cubic MgPd$_{2}$Ga [Fm$\bar{3}$m], neutral palladium-on-magnesium antisite defect, 32-atom cell, from the pure elements by LAK (remark: doubtful: it includes the strain energy of another functional's geometry) => defect formation energy 0.68 eV
monoclinic Mg$_{2}$SnZnO$_{4}$ [Pm], gallium substituting for tin, 1 in 4 by DFT (r2SCAN) => substitution energy -0.13 eV
tetragonal YZnRhGe$_{2}$ [I$\bar{4}$m2], neutral vacancy on the yttrium sublattice, 25-atom cell, from the pure elements by hybrid DFT (HSE06) (remark: doubtful: it includes the strain energy of another functional's geometry) => defect formation energy 4.58 eV
AgGa2Al3 [C2/m], (010) surface, 13.0 Å film by hybrid DFT (HSE06) => calculated band gap 0.00 eV
orthorhombic TiCo$_{6}$Al$_{5}$ [Cmmm], neutral cobalt-on-aluminum antisite defect (site 1 of 3), 36-atom cell by DFT (PBEsol) => density of states within about 0.4 eV of the Fermi level 0.661 states/eV per atom, spin polarisation near the Fermi level -9.93 %, net spin moment of the cell 3.339 μB, largest spin moment on one atom 1.463 μB
monoclinic AsPSe$_{3}$ [C2/m] by rev-vdW-DF2 (remark: doubtful) => mean electron mass 0.13 electron masses
tetragonal Cs$_{3}$CdCl$_{5}$ [I4/mcm], neutral cesium self-interstitial, 36-atom cell by DFT (r2SCAN) => calculated widest gap near the Fermi level 2.766 eV, calculated gap between filled and empty levels 0.889 eV
tetragonal Hf$_{2}$Ti$_{4}$In$_{2}$C(101) [I4/mmm], 4.9 Å film by DFT (PBEsol) => work function 4.15 eV
Pt$_{2}$S$_{3}$Se, neutral vacancy on the sulfur sublattice (site 1 of 3) in a sheet, 36-atom cell by r2SCAN+D3(BJ) (remark: doubtful) => ionization potential 5.81 eV
cubic Hf$_{3}$VN$_{4}$ [Pm$\bar{3}$m] by DFT (r2SCAN) (remark: not the ground state) => net moment 0.32 μB per atom
Ca4PBr5 [C2/m] by r2SCAN+SOC => mean electron mass 0.57 electron masses
tetragonal Mn$_{3}$O$_{4}$ [I4$_{1}$/a], neutral vacancy on the manganese sublattice (site 2 of 2), 28-atom cell, O-rich by DFT (PBEsol) => defect formation energy -2.53 eV
CaHgSn, (10$\bar{1}$0)-oriented film, about 8 Å thick, with Au for the outermost Hg by DFT (PBEsol) => mean distance to the nearest neighbour 2.844 Å, height between the outermost atoms 7.249 Å, distance from a replaced site to the nearest atom of the rest of the film 2.694 Å
rock-salt InP [Fm-3m], Ir substituting for In, 12.5% Ir by MGGAC => density of states within about 0.4 eV of the Fermi level 0.480 states/eV per atom
cubic Cu$_{2}$O [Pn$\bar{3}$m], ruthenium substituting for copper, 1 in 16 by r2SCAN+SOC => calculated gap between filled and empty levels 0.063 eV
tetragonal Sn$_{3}$Si$_{11}$ [I$\bar{4}$m2], neutral vacancy on the silicon sublattice (site 6 of 6), 28-atom cell, Sn-rich by hybrid DFT (HSE06) (remark: doubtful: it includes the strain energy of another functional's geometry) => defect formation energy 4.04 eV
orthorhombic Zr$_{3}$TiN$_{4}$ [Cmmm] by r2SCAN+SOC => density of states within about 0.4 eV of the Fermi level 0.367 states/eV per atom
monoclinic HfCl$_{2}$Br$_{2}$ [P2/c], bismuth substituting for hafnium, 1 in 6 by r2SCAN+D3(BJ) => lattice constant a 6.386 Å, lattice constant b 7.889 Å, lattice constant c 6.288 Å, mean distance from the doped site to its 6 nearest neighbours 2.728 Å, change in volume per atom 1.127 %
Al3B2P5 [R3m], Cd substituting for Al (site 2 of 3), 1 in 9 by SCAN+rVV10 (remark: doubtful: it includes the strain energy of another functional's geometry) => substitution energy 2.30 eV
orthorhombic LaCo$_{2}$Zn$_{5}$(010) [Immm], 3.6 Å film by r2SCAN+rVV10 => surface energy 1.50 J/m²
monoclinic Zr$_{4}$ZnIn [C2/m] by DFT (LDA) => density of states within about 0.2 eV of the Fermi level 0.911 states/eV per atom
orthorhombic CaIrIn$_{2}$(010) [Cmcm], 10.4 Å film by GAM (remark: doubtful) => density of states within about 0.2 eV of the Fermi level 0.527 states/eV per atom
monoclinic TiVCl$_{6}$ [C2/m], manganese substituting for vanadium, 1 in 4 by rVV10 => net spin moment of the cell 2 μB, largest spin moment on one atom 4.314 μB
tetragonal Hf$_{2}$Si [I4/mcm], gold substituting for silicon, 1 in 8 by hybrid DFT (HSE06) => substitution energy 2.09 eV